Calculations on the aqueous cleavage of the Hf-O bond of HfF3-OSi(OH)3 (a cluster model of a silicate of Hf) by F⁻ (3 further explicit waters, etchant at 1 mol/L, a path on which the metal first binds the new group) with r2SCAN-D4/SMD//B3LYP-D4 (remark: this method missed its lab check; the change with temperature is unreliable; the metal has fewer neighbors than in many solids, so may react far more easily than its film; the metal may hold too few waters; ωB97M-V's barriers on metals are below measured ones; forms with a further bridge, which can be much lower, were left out) yield a log10 of the Eyring rate per bond in s⁻¹ (80 °C, 1 mol/L of etchant) of 5.4.
Calculations on acid hydrolysis of the Ti–O bond in the TiO$_{2}$ cluster model Ti(OH)$_{3}$-OTi(OH)$_{3}$ by aqueous H$_{3}$O⁺ (with 6 extra water molecules treated explicitly, 1 mol L⁻¹ etchant, via hydrolysis) with ωB97M-V/C-PCM//B3LYP-D4 (remark: this method missed its lab check; the change with temperature is unreliable; the metal has fewer neighbors than in many solids, so may react far more easily than its film; the metal may hold too few waters; ωB97M-V's barriers on metals are below measured ones; forms with a further bridge, which can be much lower, were left out) yield a log10 of the Eyring rate per bond in s⁻¹ (80 °C, 1 mol/L of etchant) of 4.7 and a log10 of the Eyring rate per bond in s⁻¹ (160 °C, 1 mol/L of etchant) of 6.2.
Calculations on the wet-etch step cleaving the Si-H bond of Si(GeH$_{3}$)$_{3}$-H (SiGe cluster model) with OH⁻ and N(CH$_{3}$)$_{4}$⁺ in water (reactants plus 3 explicit H2O, preformed etchant complex conc. 1 M, associative mechanism) with LC-ωPBE-D3(BJ)/SMD//B3LYP-D4 (remark: this method missed its lab check; the change with temperature is unreliable) yield a log10 of the Eyring rate per bond in s⁻¹ (80 °C, 1 mol/L of preassociated etchant) of -0.6.
Calculations on the wet-etch step in which HF$_{2}$⁻(aq) breaks the Si-Si bond of Si(SiH$_{3}$)(SnH$_{3}$)(OH)-SiH$_{3}$ (cluster model of SiGeSn) (microsolvated by 3 extra waters, 1 mol/L etchant, associative route) with r2SCAN-D4/SMD//B3LYP-D4 (remark: this method missed its lab check; the change with temperature is unreliable) yield a log10 of the Eyring rate per bond in s⁻¹ (80 °C, 1 mol/L of etchant) of 0.8.
Calculations on aqueous-phase Si–N bond breaking by HF in silicon nitride modeled by the SiF$_{3}$-NHSiH$_{3}$ cluster (microsolvated by 2 extra waters, 1 mol/L etchant, associative route) with r2SCAN-D4/SMD//B3LYP-D4 (remark: this method missed its lab check; the change with temperature is unreliable; rough, as its top isn't a saddle; ωB97M-V's Si-N barriers are far below those from measured etch rates) yield a log10 of the Eyring rate per bond in s⁻¹ (80 °C, 1 mol/L of etchant) of 6.9.
Calculations on the wet chemical oxidation of the Si-Si bond of SiH(SiH$_{3}$)$_{2}$-SiH$_{3}$ (Si cluster model) with aqueous H$_{2}$O$_{2}$ (etchant 1 mol/L, concerted oxidation, no added explicit water molecules) with DLPNO-CCSD(T)/CBS//B3LYP-D4 plus ωB97M-V/SMD solvation (remark: this method missed its lab check; the change with temperature is unreliable; another saddle is lower in this method) yield a log10 of the Eyring rate per bond in s⁻¹ (80 °C, 1 mol/L of etchant) of -13.6.
Calculations on the Si(SiH$_{3}$)(OH)$_{2}$-SiH$_{3}$ + HO$_{2}$⁻ reaction in water (Si–Si bond oxidation, silicon cluster model) (stepwise oxidative pathway, 1 M etchant, 2 added explicit waters) with ωB97M-V/C-PCM//B3LYP-D4 (remark: this method missed its lab check; the change with temperature is unreliable) yield a log10 of the Eyring rate per bond in s⁻¹ (80 °C, 1 mol/L of etchant) of 9.6.
Calculations on the aqueous cleavage of the Sn-O bond of SnF3-OSi(OH)3 (a cluster model of a silicate of Sn) by HF with H3O⁺ (3 further explicit waters, etchant at 1 mol/L, its parts already together, a path on which the metal first binds the new group) with r2SCAN-D4/SMD//B3LYP-D4 (remark: this method missed its lab check; the change with temperature is unreliable; the metal has fewer neighbors than in many solids, so may react far more easily than its film; the metal may hold too few waters; ωB97M-V's barriers on metals are below measured ones; forms with a further bridge, which can be much lower, were left out) yield a log10 of the Eyring rate per bond in s⁻¹ (80 °C, 1 mol/L of preassociated etchant) of 8.4.
With ωB97M-V/C-PCM//B3LYP-D4, we obtain for OH⁻-mediated Si–O bond breaking with N(CH$_{3}$)$_{4}$⁺ participation in the SiO$_{2}$ model compound Si(OSiH$_{3}$)(OH)F-OSiH$_{3}$ in water (reactants plus 3 explicit H2O, preformed etchant complex conc. 1 M, associative mechanism) (remark: this method missed its lab check; the change with temperature is unreliable) a log10 of the Eyring rate per bond in s⁻¹ (80 °C, 1 mol/L of preassociated etchant) of 4.7.
Calculations on the aqueous cleavage of the Si-O bond of Si(CH3)(OH)2-OSiH3 (a cluster model of a low-k organosilicate) by H3PO4 (1 further explicit water, etchant at 1 mol/L, associative path) with ωB97M-V/C-PCM//B3LYP-D4 (remark: this method missed its lab check; the change with temperature is unreliable) yield a log10 of the Eyring rate per bond in s⁻¹ (80 °C, 1 mol/L of etchant) of -3.0 and a log10 of the Eyring rate per bond in s⁻¹ (160 °C, 1 mol/L of etchant) of -1.8.
With PBE0-D3(BJ)/SMD//B3LYP-D4, we obtain for the aqueous Ge(OH)$_{3}$-Cl + HCl reaction (Ge-Cl cleavage) (reactants plus 3 explicit H2O, preformed etchant complex conc. 1 M, associative mechanism) (remark: this method missed its lab check; the change with temperature is unreliable) a log10 of the Eyring rate per bond in s⁻¹ (80 °C, 1 mol/L of preassociated etchant) of 7.9.
With PBE0-D3(BJ)/SMD//B3LYP-D4, we obtain for the aqueous cleavage of the Si-O bond of Si(CH3)2(OH)-OSi(OH)3 (a cluster model of a low-k organosilicate) by HO2⁻ (keeping its O-O bond) (3 further explicit waters, etchant at 1 mol/L, associative path) (remark: this method missed its lab check; the change with temperature is unreliable) a log10 of the Eyring rate per bond in s⁻¹ (80 °C, 1 mol/L of etchant) of 2.1.
Calculations on the aqueous cleavage of the In-O bond of In(OH)2(H2O)-OGa(OH)2(H2O) (a cluster model of an oxide of In, Ga, Zn or Sn, such as IGZO or ITO) by H2O2 (keeping its O-O bond) (3 extra explicit H2O, [etchant] = 1 M, incoming ligand coordinates to the metal first) with LC-ωPBE-D3(BJ)/SMD//B3LYP-D4 (remark: this method missed its lab check; the metal has fewer neighbors than in many solids, so may react far more easily than its film; the metal may hold too few waters; ωB97M-V's barriers on metals are below measured ones; forms with a further bridge, which can be much lower, were left out) yield a log10 of the Eyring rate per bond in s⁻¹ (25 °C, 1 mol/L of etchant) of 5.1.
With ωB97M-V/C-PCM//B3LYP-D4, we obtain for the oxidation of the Si–Ge bond in SiH(GeH$_{3}$)$_{2}$-GeH$_{3}$ (a cluster model of SiGe) by aqueous H$_{2}$O$_{2}$ in the presence of NH$_{3}$ (3 extra explicit H2O, preassociated etchant at 1 mol/L, multistep oxidation) (remark: this method missed its lab check; the change with temperature is unreliable; ωB97M-V's barriers for Ge and SiGe are far above those from measured etch rates) a log10 of the Eyring rate per bond in s⁻¹ (80 °C, 1 mol/L of preassociated etchant) of -0.8.
With ωB97M-V/C-PCM//B3LYP-D4, we obtain for aqueous-phase Si–N bond breaking by NH$_{3}$ in silicon nitride modeled by the Si(NHSiH$_{3}$)$_{3}$-NH$_{2}$ cluster (microsolvated by 3 extra waters, 1 mol/L etchant, associative route) (remark: this method missed its lab check; the change with temperature is unreliable; ωB97M-V's Si-N barriers are far below those from measured etch rates) a log10 of the Eyring rate per bond in s⁻¹ (80 °C, 1 mol/L of etchant) of -0.7.
With LC-ωPBE-D3(BJ)/SMD//B3LYP-D4, we obtain for aqueous-phase hydrolysis of the Si–O linkage in Si(CH$_{3}$)$_{2}$(OH)-OH, a cluster mimicking a low-dielectric-constant organosilicate, with the assistance of H$_{3}$PO$_{4}$ (microsolvated by 3 additional H2O, c(etchant) = 1 mol/L, direct path without an adduct) (remark: this method missed its lab check; the change with temperature is unreliable) a log10 of the Eyring rate per bond in s⁻¹ (80 °C, 1 mol/L of etchant) of -1.5 and a log10 of the Eyring rate per bond in s⁻¹ (160 °C, 1 mol/L of etchant) of -0.5.